{"formula": "NiMoTiHf", "sg": "P4mm", "xc": "HSE06", "calculated Eg [eV]": 0.00}
{"formula": "Ti3Co5Al2", "sg": "P4/mmm", "xc": "BEEF-vdW", "remark": "doubtful: it includes the strain energy of another functional's geometry", "enthalpy of formation [eV atom⁻¹]": -0.49}
{"formula": "Ga₂In₂SSe₃", "sg": "P3m1", "case": "neutral interstitial S, supercell of 48 atoms", "xc": "r2SCAN+D3(BJ)", "calculated largest gap near EF [eV]": 1.190, "calculated ε(lowest unoccupied) − ε(highest occupied) [eV]": 1.190}
{"formula": "Sn₄CoSc", "sg": "Fmmm", "case": "neutral H interstitial, supercell of 24 atoms", "xc": "vdW-DF2", "near-Fermi-level density of states (DOS, window half-width ≈ 0.4 eV) [states/eV per atom]": 0.535}